## In2GaAs2Sb (11-20) surface (No. 156), thickness t = 6.5 Å
PBE results
electron affinity: 4.51 eV

## MgCoF4 (Cmmm), (010) surface, 6.6 Å film
PBE results
electron affinity: 4.80 eV

## orthorhombic-I HfO2 (Pbca), (001) surface, 15.1 Å film
PBE results
electron affinity: 3.81 eV
expt.: HfO2 (phase not stated): electron affinity 2.7 eV

## alpha-LiGaO2 (R-3m), (11-20) surface, 5.8 Å film
WC results
electron affinity: 3.49 eV

## sodium bismuth sulfide (NaBiS2) (No. 166), (11-20) face, thickness t = 8.0 Å
PBEsol results
electron affinity: 2.99 eV

## PbSnSeTe (11-20) surface (No. 160), thickness t = 8.8 Å
PBE results
electron affinity: 3.77 eV

## Hg2Zn2Se2TeS (11-20) surface (No. 160), thickness t = 8.6 Å
LDA results
electron affinity: 4.62 eV

## InAgTe2 (100) surface (No. 113), thickness t = 14.7 Å
r2SCAN results
electron affinity: 4.23 eV